Simulation summary

Q: What does r²SCAN give for ZnPd3Zr8 (No. 123)?
A: The density of states at the Fermi level is 0.59 per eV per atom.

Task: estimate the r²SCAN result for BiInO4 (P2/c).
Answer: hole effective mass at 37 degrees from the crystallographic a direction 2.2 m₀, hole mass along the b-axis 9.1 m₀ and hole effective mass at 37 degrees from the direction perpendicular to the ab plane 13 m₀